First-principles data

The (010) surface of Ag2 Au3 In3 Pd4 [#44] (12.6 Å film) was studied in vdW-DF-cx (remark: doubtful), where its average DOS within approximately ±0.2 eV of the Fermi level equals 0.423 states/eV per atom.
Within DFT-LDA, a freestanding sheet of S1 Se1 Ti1 [#156] (1 layer) is found to have an average DOS within approximately ±0.2 eV of the Fermi level of 0.276 states/eV per atom.
ordered MoGe0.5Si1.5 [#38] was studied in DFT (PBEsol) (remark: doubtful), where its average DOS within approximately ±0.2 eV of the Fermi level equals 0.096 states/eV per atom.
Within DFT (PBEsol), the (010) surface of delta-Ni2Si (7.4 Å film) is found to have an average DOS within approximately ±0.2 eV of the Fermi level of 0.569 states/eV per atom.